HfO2:Ge (25 cat%) in the monoclinic P21/c phase, stress-free, one quasi-random Hf24Ge8O64 cell
functional: hybrid DFT (HSE06)
remark: not checked against measurements; the monoclinic phase is strongly distorted
calculated band gap (counting any defect levels): 5.11 eV

α-quartz SiO2(0001) with 9.7 geminal silanols per nm², ordered monolayer of the aminosilane C16H21NSi (O-H* + R-SiMe2(NMe2) → O-SiMe2R* + HNMe2, R = biphenyl-4-yl), 3.25 molecules per nm², 2 per cell
functional: BEEF-vdW on rev-vdW-DF2 geometries
remark: not checked against measurements
reaction energy per molecule (from the uncoated surface and the gas, negative if favourable): -0.10 eV

reaction MoH2Cp2* → MoH2(Cp)* + (Cp)* on Mo(110) precovered with 1.1 (Cp) per nm², 1.75 nm² cell
functional: optB88-vdW//rev-vdW-DF2
remark: the same calculation in rev-vdW-DF2 missed its lab check on clean surfaces' barriers; the barrier may be far too high, as the path may not begin at the reactant's lowest pose
energy of the transition state relative to the gas-phase reactant: -3.71 eV

clean (110) facet of W, trichloro(cyclopentadienyl)hafnium adsorbed on a full inhibitor layer of acetylacetone (enol) (bound by Hacac → C5H7O2* + ½ H2; 2.7 per nm²), less one molecule per cell,, 1.48 nm² cell
functional: transition-state theory on r²SCAN+rVV10
remark: not checked against measurements; with estimated vibrations
Arrhenius activation energy of molecular desorption (250 °C): 2.46 eV
log10 of the prefactor of molecular desorption in s⁻¹ (250 °C): 18.7
log10 of the rate constant of molecular desorption in s⁻¹ (150 °C): -10.7
log10 of the rate constant of molecular desorption in s⁻¹ (250 °C): -5.1
log10 of the rate constant of molecular desorption in s⁻¹ (350 °C): -1.3

BuPO3H2 adsorbed on Ru(0001), with a quarter layer of O in hcp hollows (2×2), coverage 0.57 per nm², intact
functional: r²SCAN+rVV10
deformation energy of the surface: 0.07 eV
deformation energy of the adsorbate: 0.28 eV
interaction energy of the deformed adsorbate and surface: -2.62 eV
nonlocal dispersion term of the adsorption energy: -0.67 eV

B/Lu co-substituted wurtzite AlN with cation-site fractions of 8.33% B and 8.33% Lu, stress-free, one quasi-random Al40B4Lu4N48 cell, uniform polarization reversal through the layered hexagonal structure
functional: DFT-PBEsol
remark: not checked against measurements
switching barrier: 230.4 meV per formula unit
energy of the reversed state relative to the start, with the dopants left in place: -9.9 meV per formula unit
spontaneous polarization (half the charge switched along c): 131.5 μC/cm²

amorphous In-Ga-Zn-O (In:Ga:Zn = 4:1:1), In atom (bonded to 5 O; 3.98 Å from the defect) (the lower in shift of 2 such) at an O vacancy (charge 0; the missing O was bonded to 2 In and 1 Ga; nearest metals In at 1.6 Å, In at 1.8 Å, Ga at 2.8 Å, In at 3.2 Å and In at 3.9 Å)
functional: DFT (r2SCAN)
remark: not checked against measurements; a learned potential made the glass; includes a lasting rearrangement of the glass; with the core hole its sign may differ
initial-state In 1s binding-energy shift (relative to its element's mean in the defect-free film): -0.01 eV
initial-state In 1s binding-energy shift (relative to the same atom without the defect): -0.14 eV

amorphous InGaZnO4 of low density (5.53 g/cm³), 13 non-hydroxyl O atoms (those within 4 Å of the defect) at interstitial H (charge +1; as a hydroxyl; nearest metals Zn at 2.4 Å, Ga at 2.5 Å, Ga at 2.5 Å, In at 2.6 Å and In at 3.0 Å)
functional: DFT (r2SCAN)
remark: not checked against measurements; a learned potential made the glass; without the cell's charged background, about 0.2 eV higher per unit of positive charge
mean initial-state O 1s binding-energy shift (relative to the same atoms without the defect): 0.11 eV

amorphous In-Ga-Zn-O (In:Ga:Zn = 10:1:1), O atom (neighbours Ga at 1.87 Å (which has 4 O), In at 2.11 Å (4 O), In at 2.15 Å (5 O); 2.5 Å from the defect) at an O vacancy (charge 0; the missing O was bonded to 3 In; nearest metals In at 1.8 Å, In at 2.3 Å, In at 2.3 Å, In at 3.1 Å and In at 3.6 Å)
functional: HSE06 ΔSCF on r²SCAN geometries
remark: not checked against measurements; a learned potential made the glass; it may ionize in a larger cell
core-level O 1s binding-energy shift (relative to its element's mean in the defect-free film): 0.33 eV

the second transition state in the aqueous cleavage of the Si-O bond of Si(CH3)3-OSi(OH)3 (a cluster model of a silylated oxide or low-k film) by HF2⁻, 3 further explicit waters, etchant at 1 mol/L, associative path; at this point: Si-O breaks and H transfer
functional: B3LYP-D4/C-PCM
Si-O distance (bond to the leaving group): 2.103 Å
magnitude of the imaginary frequency: 105 cm-1

HBr-adsorbed a-HfO2 (2.5 HBr/nm², initially bare surface), 1.20 nm² cell
functional: HSE06//r²SCAN+rVV10
remark: a rebuilt layer, which a real surface needn't reach; one patch of a glass that a learned potential made
shift of the vacuum level from the unmodified surface (against the potential deep in the slab): 0.06 eV

gaseous FeF2, name: iron difluoride
functional: ωB97X-D3(BJ)
harmonic wavenumber (mode 1 of 4 in ascending order): 138 cm-1
harmonic wavenumber (mode 2 of 4 in ascending order): 145 cm-1
harmonic wavenumber (mode 3 of 4 in ascending order): 604 cm-1
harmonic wavenumber (mode 4 of 4 in ascending order): 748 cm-1

gas-phase reaction SeHPh → SeH + Ph
functional: ωB97M-V//PBE0-D3(BJ)
remark: not checked against measurements
bond dissociation enthalpy at 298 K: 308.9 kJ/mol
Gibbs energy of reaction at 298 K and 1 bar: 265 kJ/mol
Gibbs energy of reaction at 500 K and 1 bar: 235 kJ/mol
Gibbs energy of reaction at 700 K and 1 bar: 205 kJ/mol

pristine (001) facet of C54-type TiSi2, C atom (bonded to 2 H, C and Zn, and to Ti of the surface; one of 2 alike) of intact adsorbed ZnEt2, coverage 0.64 per nm²
functional: r²SCAN on r²SCAN+rVV10 geometries
remark: the thin slab distorts; the surface is metastable, as it has a lower form
Bader charge of C (ground state): -0.30 e
Bader charge of C (with the core hole, counting its charge): -1.13 e
adsorbate's gain of Bader electrons with the core hole (which overstates the charge transfer): 0.51

a-Si3N4 with an areal density of 4.3 per nm² for NH2 and 4.3 per nm² for NH, reaction N-H* + Hf(MeCp)2Me(OMe) → N-Hf(MeCp)2Me* + MeOH (Hf(MeCp)2Me(OMe) = methoxo(methyl)bis(methylcyclopentadienyl)hafnium) at a full inhibitor layer of acetic acid (bound by AcOH + NH2* → C2H3O2* + NH3; 4.3 per nm²), less one molecule per cell,, 1.16 nm² cell
functional: HSE06-D3(BJ)//r²SCAN+rVV10
remark: not checked against measurements; a spectator ligand has slipped on or left its metal; its edge-sharing tetrahedra may be unusually reactive; one patch of a glass that a learned potential made; the slab has a lower form
transition-state energy (relative to the separated reactants): 1.38 eV
activation barrier (from the adsorbed state): 2.49 eV
shift of the transition-state energy by the inhibitor (inhibited less uninhibited surface, each at its best site): 1.62 eV
reaction energy (from the separated reactants to the adsorbed products): 1.02 eV
reaction energy (from the separated reactants to the separated products): 1.38 eV

single Bi atom on S-deficient freestanding monolayer GaS, one S atom removed from the top surface, where it lands from below
functional: r²SCAN+rVV10
Bader charge of Bi: 0.06 e
Hirshfeld moment of Bi: 2.75 μB
net spin moment: 3 μB
shortest Bi-S distance: 3.80 Å